Calculations on orthorhombic nickel tellurite(100) in #62 with DFT-r2SCAN yield a surface formation energy of 0.57 J m⁻².